Simulation summary

TASK on r²SCAN geometries run on cubic BN (F-43m) with O on 1.56% of the N sites (1.3×10²¹ cm⁻³), periodic array of neutral dopants, at the undoped r2SCAN lattice, no spin-orbit coupling (remark: the same calculation in HSE06 missed its lab check; the mass is rough, as the band is strongly mixed) finished: optical effective mass of the electrons = 0.404 m_e, unscreened plasma energy = 2.13 eV
HSE06 on r²SCAN geometries run on Zn₂SnO₄ (P₄₁₂₂):Sb_Zn 6.25%, 1.5×10²¹ cm⁻³, ordered neutral dopants, site CN = 4 (O neighbors), undoped-host lattice (r2SCAN), site sym. 2, w/o SOC (remark: this method missed its lab check) finished: optical effective mass of the electrons = 0.505 m_e, unscreened plasma energy = 2.05 eV
DFT (r2SCAN) run on H-doped MgZnO₂ (Pmc2₁) with 1.56% of the O sites replaced by H (6.6×10²⁰ cm⁻³), ordered alloy, periodic array of neutral dopants, site beside 2 Mg and 2 Zn, at the undoped r2SCAN lattice, site symmetry m, no spin-orbit coupling (remark: the same calculation in HSE06 missed its lab check; another form is close in energy, and other methods may prefer it) finished: optical effective mass of the electrons = 0.508 m_e, unscreened plasma energy = 1.34 eV
TASK on r²SCAN geometries run on F-43m GaSb containing 5.5×10²⁰ cm⁻³ of Se_Sb defects (3.12% of Sb sites), neutral dopant repeated periodically, cell clamped at the dopant-free r2SCAN+rVV10 lattice, SO coupling ignored (remark: the same calculation in HSE06 missed its lab check; the mass is rough, as the band is strongly mixed; the sampled k-points may miss some valleys) finished: optical effective mass of the electrons = 0.198 m_e, unscreened plasma energy = 1.96 eV